When Se3S5 in P1 is calculated with HSE03 (remark: doubtful: it includes the strain energy of another functional's geometry), the mixing enthalpy (reference states: Se and S, both in space group C2221) is 26.43 meV atom⁻¹.

When a cadmium substitutional on thallium (CdTl) (site 1 of 2) in I6LaRbTl2 in R3, no. 146 (1 out of 6) is calculated with HSE06 hybrid DFT, the theoretical maximum bandgap in the neighbourhood of the Fermi energy is 1.616 eV, the theoretical occupied-unoccupied gap is 0.782 eV, the net spin magnetisation per cell is 1 μB and the largest on-site spin moment is 0.486 μB.